DFT results

wurtzite Al0.67Sc0.33N(0001) thin-film capacitor with its top and bottom V(001) electrodes shorted together, 8 cation planes thick, ordered alloy with zigzag chains of the rarer cation, bcc V strained to fit the film, single domain, at the interface that the polarization points toward by r²SCAN+rVV10 (remark: not checked against measurements; the electrode is strained by up to 5.4%; an interface reacted) -> interfacial N–V contact density (N in the film, V in the electrode) 24.1 per nm², smallest interatomic separation between film-side N and electrode-side V 2.00 Å, avg. contact length, film N to electrode V 2.17 Å, interfacial Al–V contact density (Al in the film, V in the electrode) 20.5 per nm², smallest interatomic separation between film-side Al and electrode-side V 2.58 Å, avg. contact length, film Al to electrode V 2.78 Å